Relaxed structures from a DFT study of interstitial Cu at the As core of the 90° Shockley partial in AlAs (F-43m)

They can include metastable forms and reference structures, such as a clean host or a free molecule. Learned potentials proposed many of the starting structures, and made any amorphous part.

The defect in the dipole's cell (Al288As288Cu, net moment 1 μB), relaxed in r2SCAN:
577
Lattice="19.6482 -19.728 0.0167 22.0094 19.728 -0.0284 0 0 16.0645" pbc="T T T"
As 20.444 -16.853 0.025
Al 22.742 -16.023 0.022
As 15.686 -13.555 0.021
As 22.637 -13.561 0.012
Al 18.015 -12.731 0.018
As 10.993 -10.261 0.029
As 17.981 -10.267 0.012
Al 13.33 -9.42 0.007
Al 20.306 -9.448 0.007
As 20.34 -6.986 0.005
Al 22.66 -6.161 -0.001
Al 29.541 -6.221 0.012
Al 8.611 -6.12 0.023
Al 15.719 -6.143 0.002
As 29.607 -3.753 0.002
As 36.28 -3.792 -0.001
As 8.521 -3.666 0.023
Al 3.82 -2.864 0.022
Al 18.209 -2.866 -0.001
Al 1.132 0.419 0.046
Al 7.936 0.403 0.043
As 35.486 2.831 0.022
As 21.199 2.879 -0.009
Al 37.811 3.709 0.002
Al 16.691 3.762 -0.005
As 30.659 6.113 0.036
As 16.755 6.204 0.002
As 23.632 6.174 -0.003
Al 19.05 7.008 -0.002
Al 25.956 6.993 0.008
Al 32.996 6.981 0.012
As 19.065 9.46 0.005
As 25.999 9.455 0.002
Al 14.457 10.22 0.02
Al 21.365 10.285 -0.001
Al 28.321 10.288 0.018
As 21.324 12.742 0.001
As 28.3 12.749 -0.001
Al 16.721 13.488 -0.002
Al 23.631 13.568 -0.003
As 23.519 16.025 -0.007
Al 18.889 16.829 -0.009
As 3.461 -0.417 0.091
Al 30.639 3.625 0.077
As 14.43 12.666 0.06
Al 31.926 -3.024 0.2
Al 13.978 0.617 0.25
As 32.486 -0.615 0.702
Al 11.655 0.607 1.362
As 34.768 -0.613 1.775
As 12.261 -3.574 1.862
As 28.829 -0.476 1.908
Al 24.369 0.426 1.926
As 10.973 2.932 1.922
As 16.985 -16.844 2.03
Al 19.299 -16.015 2.031
As 19.178 -13.557 2.023
As 26.068 -13.526 1.993
Al 14.484 -12.757 2.027
Al 21.491 -12.737 2.018
As 14.479 -10.276 2.019
As 21.453 -10.277 2.013
As 28.338 -10.28 1.994
Al 30.653 -9.528 2.004
Al 9.83 -9.391 2.038
Al 16.817 -9.444 2.021
Al 23.761 -9.45 2.01
As 30.642 -7.095 2.006
As 16.856 -6.976 2.022
As 23.787 -6.992 2.005
As 9.844 -6.902 2.027
Al 19.195 -6.158 2.014
Al 26.097 -6.188 1.999
Al 12.195 -6.055 1.957
As 5.036 -3.67 2.038
As 19.329 -3.695 2.016
As 26.192 -3.725 1.989
Al 35.149 -3.046 2.023
Al 21.667 -2.859 1.998
Al 28.499 -2.94 1.997
Al 14.704 -2.813 1.987
As 22.02 -0.408 1.981
Al 17.545 0.413 2.031
Al 39.325 0.429 1.999
As 4.234 2.869 2.009
As 17.772 2.874 2.004
As 24.697 2.877 1.984
Al 34.203 3.582 2.022
Al 20.072 3.71 2.005
Al 27.061 3.677 1.992
Al 6.496 3.754 1.968
Al 13.239 3.795 1.969
As 27.142 6.149 2.004
As 34.152 6.083 2.007
As 13.299 6.231 2.002
As 20.177 6.169 2.008
Al 8.718 7.008 1.957
Al 15.605 6.991 2.011
Al 22.484 7.003 2.007
Al 29.482 6.97 2.044
As 15.611 9.435 2.026
As 22.521 9.464 2.01
As 29.517 9.453 2.02
Al 17.905 10.259 2.016
Al 24.835 10.293 2.011
As 17.863 12.713 2.021
As 24.811 12.755 2.009
Al 20.154 13.55 2.009
Al 27.131 13.596 2.011
As 20.037 16.008 2.004
Al 22.325 16.849 1.998
As 21.997 19.304 2.004
Al 32.934 -6.314 2.11
Al 7.362 -2.79 2.067
As 15.272 -0.419 2.063
Al 4.66 0.424 2.071
As 31.766 2.782 2.128
As 32.891 -3.879 2.236
As 7.037 -0.343 2.187
Al 31.066 0.403 2.409
As 11.798 -0.387 3.677
Al 11.205 -2.757 3.932
As 38.113 -0.424 3.945
Al 27.703 0.401 3.882
Al 35.73 0.404 3.937
As 20.449 -16.853 4.036
Al 22.75 -16.025 4.035
As 15.681 -13.567 4.029
As 22.631 -13.569 4.027
Al 18.01 -12.739 4.028
Al 24.931 -12.746 4.017
As 10.995 -10.271 4.036
As 17.981 -10.277 4.023
As 24.884 -10.294 4.015
Al 20.305 -9.455 4.02
Al 27.188 -9.5 4.005
Al 13.322 -9.394 4.017
As 27.181 -7.06 4.008
As 20.341 -6.994 4.016
As 13.339 -6.907 3.997
Al 29.497 -6.347 4.014
Al 22.657 -6.164 4.01
Al 15.7 -6.118 4.028
Al 8.686 -6.003 4.038
As 29.485 -3.928 3.988
As 15.803 -3.653 4.036
As 22.781 -3.704 4.003
As 8.719 -3.49 4.045
Al 3.794 -2.872 4.035
Al 25.098 -2.882 3.993
Al 18.186 -2.849 4.021
As 3.449 -0.421 4.027
As 25.398 -0.425 3.965
Al 1.127 0.42 4.017
Al 14.094 0.394 4.038
Al 20.918 0.423 4.022
As 28.215 2.832 4.018
As 14.329 2.866 3.963
As 21.214 2.878 4.008
As 35.456 2.855 4.011
As 7.57 3.012 4.002
Al 16.625 3.691 4.004
Al 23.541 3.71 3.998
Al 37.8 3.697 3.999
Al 9.871 3.782 3.952
As 9.861 6.227 3.959
As 16.723 6.151 4.018
As 23.648 6.174 4.008
Al 12.158 7.013 4.005
Al 19.023 6.979 4.015
Al 25.973 7.003 4.006
Al 32.997 6.969 4.017
As 12.15 9.449 4.012
As 19.05 9.437 4.021
As 26.023 9.474 4.014
Al 14.463 10.209 4.042
Al 21.351 10.273 4.017
Al 28.35 10.327 4.018
As 21.312 12.732 4.018
As 28.363 12.81 4.013
Al 16.714 13.509 4.038
Al 23.618 13.56 4.013
As 23.499 16.017 4.007
Al 18.871 16.849 4.002
As 36.268 -3.762 4.065
As 18.579 -0.407 4.077
Al 30.618 3.625 4.121
As 30.653 6.11 4.069
As 14.443 12.644 4.083
Al 31.7 -3.054 4.231
Al 8.056 0.614 4.278
As 31.176 -0.63 4.7
Al 10.375 0.604 5.388
As 28.885 -0.635 5.753
As 10.986 2.937 5.939
As 16.964 -16.854 6.036
Al 19.284 -16.028 6.041
As 19.165 -13.567 6.04
As 26.065 -13.528 6.039
Al 14.522 -12.718 6.034
Al 21.481 -12.747 6.036
As 21.442 -10.287 6.031
As 28.337 -10.282 6.014
As 14.495 -10.249 6.021
Al 23.749 -9.463 6.021
Al 30.647 -9.509 6.037
Al 9.836 -9.395 6.04
Al 16.832 -9.436 6.029
As 30.634 -7.073 6.044
As 16.869 -6.976 6.022
As 23.768 -7.008 6.021
As 9.843 -6.907 6.043
Al 19.204 -6.159 6.023
Al 26.078 -6.221 6.017
Al 12.193 -6.056 6.024
As 26.145 -3.768 6.008
As 5.011 -3.701 6.032
As 19.338 -3.701 6.017
As 12.252 -3.571 6.026
Al 28.457 -3.056 5.987
Al 21.675 -2.866 6.015
Al 7.324 -2.807 6.035
As 34.784 -0.46 5.982
As 22.036 -0.418 6.021
Al 24.352 0.434 5.994
Al 39.291 0.414 5.97
As 4.222 2.873 6.033
As 17.748 2.869 6.017
As 24.685 2.884 6.013
Al 13.273 3.728 5.981
Al 20.063 3.697 6.012
Al 27.038 3.691 6.006
Al 34.286 3.687 6.05
Al 6.494 3.752 6.034
As 13.293 6.18 6
As 20.173 6.16 6.02
As 27.123 6.16 6.026
As 34.207 6.156 6.019
Al 8.718 7.001 5.979
Al 15.594 6.977 6.027
Al 22.483 6.992 6.016
Al 29.438 7.008 6.005
As 15.607 9.424 6.049
As 22.517 9.453 6.022
As 29.513 9.473 6.038
Al 17.902 10.253 6.03
Al 24.832 10.28 6.02
As 17.866 12.705 6.039
As 24.801 12.739 6.017
Al 20.151 13.559 6.022
Al 27.119 13.573 6.015
As 20.032 16.021 6.013
Al 22.322 16.858 6.011
As 22.002 19.316 5.99
Al 32.933 -6.293 6.099
Al 35.1 -2.923 6.056
Al 14.666 -2.79 6.063
As 6.756 -0.41 6.107
Al 4.484 0.412 6.071
Al 17.379 0.421 6.07
As 31.949 2.838 6.12
As 32.885 -3.858 6.174
As 14.994 -0.345 6.186
Al 32.513 0.433 6.421
As 10.227 -0.406 7.684
Al 10.84 -2.783 7.94
As 25.555 -0.422 7.94
Al 27.947 0.396 7.888
As 15.679 -13.564 8.047
As 22.632 -13.566 8.043
Al 24.922 -12.708 8.033
As 17.978 -10.27 8.043
As 24.89 -10.261 8.031
Al 20.304 -9.451 8.04
Al 27.201 -9.472 8.022
Al 13.333 -9.419 8.031
As 20.337 -6.988 8.037
As 27.208 -7.023 8.028
As 13.369 -6.95 8.012
Al 22.657 -6.163 8.031
Al 29.516 -6.247 8.047
Al 15.721 -6.144 8.033
As 29.553 -3.797 8.033
As 15.852 -3.689 8.028
As 22.787 -3.699 8.026
Al 3.815 -2.863 8.049
Al 18.212 -2.867 8.03
Al 25.11 -2.87 8.013
As 18.584 -0.425 8.023
As 38.245 -0.428 8.003
Al 20.901 0.424 8.009
Al 35.906 0.351 8.017
As 28.251 2.846 7.996
As 35.489 2.82 8.032
As 7.633 2.877 8.015
As 21.201 2.877 8.024
As 14.409 3.016 8.015
Al 23.53 3.712 8.02
Al 37.808 3.695 8.03
Al 9.888 3.766 7.953
Al 16.691 3.762 8.029
As 30.652 6.124 8.036
As 9.857 6.21 7.982
As 16.756 6.203 8.036
As 23.637 6.172 8.029
Al 12.163 6.984 8.009
Al 19.049 7.009 8.03
Al 25.96 6.993 8.036
Al 33.012 6.995 8.009
As 12.155 9.423 8.017
As 19.065 9.461 8.037
As 25.999 9.453 8.035
Al 21.364 10.288 8.029
Al 28.32 10.285 8.046
As 21.322 12.746 8.029
As 28.301 12.747 8.032
Al 16.705 13.518 8.039
Al 23.628 13.57 8.025
As 23.514 16.027 8.017
Al 18.868 16.84 8.024
As 20.437 -16.857 8.051
Al 22.736 -16.027 8.051
Al 18.012 -12.734 8.051
As 10.993 -10.255 8.059
Al 8.612 -6.121 8.053
As 36.252 -3.76 8.051
As 8.521 -3.667 8.055
As 3.446 -0.417 8.111
Al 1.11 0.414 8.055
Al 7.937 0.403 8.074
Al 30.644 3.589 8.073
Al 14.454 10.228 8.055
As 14.423 12.674 8.097
Al 31.842 -3.004 8.21
Al 13.978 0.618 8.282
As 32.25 -0.627 8.581
Al 11.655 0.608 9.395
As 12.261 -3.575 9.894
As 26.069 -13.527 10.024
As 21.45 -10.28 10.045
As 28.34 -10.278 10.026
Al 23.757 -9.455 10.043
Al 30.655 -9.521 10.038
As 30.646 -7.088 10.04
As 23.779 -6.998 10.04
Al 19.195 -6.159 10.047
Al 26.088 -6.198 10.034
Al 12.196 -6.055 9.989
As 19.329 -3.696 10.049
As 26.173 -3.736 10.029
Al 28.478 -2.959 10.034
Al 21.669 -2.861 10.032
Al 14.705 -2.813 10.018
As 28.763 -0.493 9.982
As 34.763 -0.515 9.973
As 22.022 -0.41 10.014
Al 24.374 0.421 9.958
Al 39.335 0.419 10.022
As 4.231 2.868 10.038
As 10.973 2.933 9.955
As 17.772 2.872 10.036
As 24.702 2.874 10.018
Al 20.073 3.709 10.036
Al 27.067 3.669 10.024
Al 6.495 3.753 9.999
Al 13.239 3.797 10.002
As 27.14 6.141 10.037
As 34.14 6.068 10.043
As 13.298 6.232 10.035
As 20.179 6.168 10.038
Al 8.718 7.009 9.989
Al 15.604 6.994 10.043
Al 22.485 7.003 10.037
As 22.52 9.464 10.039
Al 17.904 10.265 10.045
Al 24.834 10.295 10.04
As 17.862 12.717 10.046
As 24.81 12.757 10.037
Al 20.152 13.555 10.038
Al 27.129 13.598 10.041
As 20.037 16.01 10.028
Al 22.324 16.849 10.024
As 22.007 19.304 10.027
As 16.983 -16.851 10.06
Al 19.295 -16.021 10.06
As 19.176 -13.561 10.055
Al 14.524 -12.747 10.063
Al 21.489 -12.74 10.05
As 14.473 -10.274 10.052
Al 9.833 -9.388 10.07
Al 16.82 -9.445 10.053
As 16.855 -6.977 10.055
As 9.844 -6.901 10.06
Al 32.929 -6.267 10.138
As 5.034 -3.669 10.066
Al 35.146 -2.921 10.074
Al 7.359 -2.79 10.097
As 15.274 -0.42 10.094
Al 4.652 0.423 10.094
Al 17.547 0.412 10.061
As 31.827 2.711 10.14
Al 34.272 3.534 10.059
Cu 31.673 5.181 10.115
Al 29.461 6.986 10.081
As 15.611 9.438 10.058
As 29.52 9.459 10.056
As 32.892 -3.829 10.238
As 7.031 -0.343 10.215
Al 31.024 0.307 10.424
As 11.798 -0.388 11.709
Al 27.673 0.403 11.945
Al 35.882 0.394 11.944
Al 24.932 -12.745 12.048
As 24.886 -10.293 12.047
Al 27.19 -9.498 12.037
As 27.184 -7.058 12.042
As 13.339 -6.907 12.03
Al 29.5 -6.341 12.045
Al 22.656 -6.164 12.046
As 29.493 -3.922 12.025
As 22.778 -3.705 12.041
Al 25.094 -2.885 12.035
Al 11.205 -2.757 11.963
As 25.376 -0.426 12.013
As 38.235 -0.419 12.031
Al 1.135 0.42 12.044
As 14.329 2.865 11.995
As 21.214 2.878 12.039
As 7.569 3.013 12.033
Al 16.625 3.691 12.035
Al 23.542 3.71 12.029
Al 37.819 3.699 12.039
Al 9.87 3.784 11.984
As 9.862 6.229 11.992
As 16.723 6.15 12.048
As 23.649 6.176 12.039
Al 12.159 7.017 12.037
Al 19.024 6.978 12.044
Al 25.972 7.008 12.04
As 19.052 9.435 12.047
As 12.152 9.454 12.044
As 26.021 9.477 12.044
Al 21.351 10.274 12.047
As 21.314 12.732 12.045
As 28.361 12.811 12.044
Al 23.618 13.561 12.043
As 23.5 16.017 12.035
Al 18.893 16.851 12.039
As 20.447 -16.853 12.068
Al 22.749 -16.027 12.067
As 15.688 -13.564 12.07
As 22.633 -13.569 12.058
Al 18.018 -12.734 12.061
As 10.993 -10.264 12.072
As 17.983 -10.274 12.057
Al 20.307 -9.454 12.053
Al 13.324 -9.393 12.058
As 20.341 -6.994 12.05
Al 15.7 -6.119 12.061
Al 8.685 -6.002 12.072
As 36.286 -3.759 12.073
As 15.803 -3.654 12.068
As 8.717 -3.49 12.076
Al 3.795 -2.872 12.064
Al 18.185 -2.849 12.053
As 3.455 -0.42 12.057
As 18.578 -0.408 12.108
Al 14.095 0.393 12.069
Al 20.917 0.424 12.053
As 28.221 2.832 12.054
As 35.493 2.848 12.073
Al 33.008 6.985 12.09
Al 14.463 10.223 12.07
Al 28.346 10.329 12.055
As 14.445 12.66 12.103
Al 16.72 13.518 12.062
Al 30.638 3.567 12.183
As 30.638 6.107 12.154
Al 31.714 -3.049 12.25
Al 8.053 0.614 12.308
As 31.201 -0.624 12.785
Al 10.373 0.604 13.417
As 28.891 -0.623 13.798
As 28.341 -10.277 14.047
As 26.16 -3.763 14.046
Al 28.472 -3.043 14.021
As 34.864 -0.47 13.97
Al 24.335 0.44 14.035
Al 39.372 0.426 14.025
As 10.985 2.936 13.971
As 17.748 2.869 14.048
As 24.684 2.889 14.044
Al 13.272 3.727 14.012
Al 20.062 3.698 14.043
Al 27.038 3.699 14.043
As 13.294 6.18 14.031
Al 8.72 7.005 14.011
Al 22.482 6.993 14.047
As 24.8 12.74 14.049
Al 27.118 13.575 14.047
As 20.049 16.012 14.048
Al 22.337 16.854 14.049
As 22.058 19.315 14.044
As 16.977 -16.849 14.082
Al 19.294 -16.022 14.079
As 19.173 -13.562 14.073
As 26.067 -13.526 14.071
Al 14.525 -12.715 14.076
Al 21.487 -12.743 14.067
As 21.447 -10.283 14.063
As 14.496 -10.247 14.059
Al 23.754 -9.459 14.053
Al 30.651 -9.502 14.07
Al 9.834 -9.394 14.085
Al 16.833 -9.435 14.065
As 30.644 -7.063 14.075
As 16.869 -6.975 14.056
As 23.774 -7.004 14.054
As 9.842 -6.906 14.076
Al 32.945 -6.289 14.127
Al 19.204 -6.158 14.058
Al 26.086 -6.217 14.051
Al 12.192 -6.056 14.059
As 5.011 -3.7 14.064
As 19.335 -3.701 14.051
As 12.251 -3.571 14.058
Al 21.671 -2.865 14.051
Al 35.141 -2.937 14.067
Al 7.324 -2.807 14.068
Al 14.665 -2.79 14.095
As 6.757 -0.409 14.14
As 22.024 -0.417 14.057
Al 4.483 0.413 14.105
Al 17.378 0.422 14.102
As 4.222 2.874 14.065
Al 34.305 3.692 14.087
Al 6.494 3.753 14.067
As 20.172 6.161 14.051
As 27.119 6.166 14.057
As 34.209 6.159 14.074
Al 15.594 6.977 14.056
As 15.608 9.425 14.074
As 22.517 9.454 14.053
As 29.511 9.474 14.068
Al 17.906 10.246 14.058
Al 24.831 10.281 14.054
As 17.875 12.696 14.058
Al 20.159 13.553 14.056
As 32.915 -3.847 14.196
As 14.994 -0.346 14.217
As 31.97 2.825 14.193
Al 29.434 7.009 14.153
Al 32.635 0.435 14.47
As 10.227 -0.405 15.716
Al 27.929 0.414 15.918
As 13.368 -6.95 16.045
Al 25.112 -2.867 16.045
Al 10.84 -2.782 15.972
As 25.547 -0.418 15.973
As 38.282 -0.433 16.037
Al 20.893 0.427 16.045
Al 35.973 0.388 15.951
As 7.633 2.877 16.047
As 28.246 2.857 16.025
As 14.409 3.015 16.046
Al 9.888 3.766 15.985
As 9.857 6.209 16.014
Al 12.163 6.982 16.04
As 12.157 9.421 16.048
Al 24.927 -12.701 16.065
As 24.9 -10.251 16.064
Al 27.211 -9.459 16.054
As 27.23 -7.004 16.06
As 15.85 -3.688 16.061
As 22.789 -3.696 16.058
As 18.578 -0.424 16.057
Al 23.527 3.715 16.052
